First-principles data

## SiO₂, slab model of the (0001) surface, around 13 angstroms thick, outermost oxygen swapped out for selenium
HSE06@PBE results
computed bandgap energy: 3.6 eV

## Hf₄Se₃STe₄, freestanding sheet
PBE results
avg. NN distance rNN: 2.706 Å
geometric thickness (center to center of the outermost atoms): 3.370 Å
a-axis lattice constant: 7.685 Å
average nearest-neighbor distance around Se (CN = 3): 2.678 Å
average nearest-neighbor distance around S (CN = 3): 2.535 Å

## Ba2SrTi3O9 [P4mm], neutral O vacancy (site 5 of 6), 30-atom cell, from the pure elements
MACE-MPA-0 (machine-learned potential) results
ΔEf: 5.2 eV

## monoclinic Pt₇PdSe₈ [Pm]
LDA results
remark: doubtful: it includes the strain energy of another functional's geometry
formation energy referenced to the P42/m phases of PdSe and PtSe: -0.716 meV/atom

## wurtzite CdS(112̄0) surface, t_film = 12.6 Å
PBEsol results
IP: 6.1 eV
expt.: CdS (P63mc): ionisation energy = 7.21 eV

## tetragonal CuSr₂O₂Br₂(100) surface [I4/mmm], t_film = 8.0 Å
PBE results
D(E) averaged from about 0.2 eV below to about 0.2 eV above EF: 0.375 states/eV per atom

## orthorhombic Al₆TaNb [Cmmm], Cu-for-Al substitution (site 2 of 3), 1/24 substitution
PET-OMat-S (machine-learned potential) results
substitution energy E_sub: 0.4 eV

## monoclinic Ni₂Pd₂GeSi₃ [Pm], neutral Si vacancy defect (site 3 of 3), supercell size: 32 atoms
vdW-DF-cx results
D(E) averaged from about 0.4 eV below to about 0.4 eV above EF: 0.294 states/eV per atom

## trigonal GeSi₂C₂Sn [P3m1], As-for-Sn substitution (site 1 of 2), 25% As-doped
PBEsol results
D(E) averaged from about 0.4 eV below to about 0.4 eV above EF: 0.151 states/eV per atom

## rhombohedral In₂SeS [R3m], freestanding sheet, 3 monolayers
LDA results
remark: doubtful
electron affinity χ: 4.7 eV

## tetragonal MoTaN(100) surface [P4/nmm], t_film = 6.2 Å
LDA results
remark: doubtful: it includes the strain energy of another functional's geometry
surface energy: 3.7 J/m^2

## tetragonal Ta₂AgSb₃ [P4̄m2], neutral Ag vacancy defect, supercell size: 24 atoms
r²SCAN results
D(E) averaged from about 0.4 eV below to about 0.4 eV above EF: 0.522 states/eV per atom

## trigonal SnTiS₃Se [P3m1], Bi-for-Se substitution, 1/4 substitution
LDA results
remark: doubtful: it includes the strain energy of another functional's geometry
substitution energy E_sub: 1.6 eV

## L12 Pt₃Mn(111) surface, t_film = 11.2 Å
revPBE results
spin polarization near the Fermi level: 7.61 %
highest spin magnetic moment among all atomic sites: 3.975 Bohr magnetons

## rhombohedral ZnCuAsBr [R3m], freestanding sheet, 4 monolayers
LDA results
D(E) averaged from about 0.2 eV below to about 0.2 eV above EF: 0.251 states/eV per atom

## antifluorite PtK₂Cl₆(110) surface [Fm3̄m], t_film = 10.3 Å
PBEsol results
IP: 6.9 eV

## Sc6YGaN8 [P-1]
SevenNet-0 (machine-learned potential) results
GH: 96.52 GPa
VRH Young's modulus: 248.6 GPa
maximum zone-centre vibrational frequency of the computational cell: 683.1 cm^-1
formation energy referenced to the C2/m phases of Sc₃YN₄ and Sc₃GaN₄: 10.78 meV/atom
Poisson's ratio (Voigt–Reuss–Hill average): 0.288
polycrystalline longitudinal elastic wave velocity vl: 8.244 km/s

## Ba2CaWO6 [I4/m], neutral O vacancy (6-fold site), 30-atom cell
r²SCAN results
remark: doubtful: a label or description may not fit the structure that was computed
mean outward displacement of first-shell atoms from the defect site: 0.016 Å

## Ge3Si3N8 [C2], neutral N vacancy (site 4 of 4), 28-atom cell, from the pure elements
TPSS results
remark: doubtful: it includes the strain energy of another functional's geometry
ΔEf: 4.2 eV

## trigonal WNb₄CN₄ [P3m1], neutral N vacancy defect (site 3 of 4), 40-atom simulation cell, with respect to the elemental phases
r2SCAN+rVV10 results
remark: doubtful: it includes the strain energy of another functional's geometry
ΔEf: 4.0 eV

## cubic RbCaF₃
PBE results
a-axis lattice constant: 4.513 Å
D_calc: 3.298 g/cm3
avg. NN distance rNN: 2.443 Å
average nearest-neighbor distance around Ca (CN = 6): 2.256 Å
expt.: a = 4.455 Å (cubic perovskite), density = 3.429 g/cm³ (cubic perovskite, 298 K, X-ray density)

## monoclinic NbTaAl₂O₈ [Cm]
PBEsol results
remark: doubtful
direction-averaged hole mass mh (harmonic mean): 1.228 mₑ

## tetragonal TiZrSr₂O₆(100) surface [I4/m], t_film = 11.2 Å
PBEsol results
avg. NN distance rNN: 2.042 Å
film thickness measured between the outermost atomic centers: 10.39 Å
minimum interatomic distance: 1.763 Å

## cubic Hg₄TeSe₃ [P4̄3m]
PET-OMAD-S (machine-learned potential) results
volume: 30 Å3/atom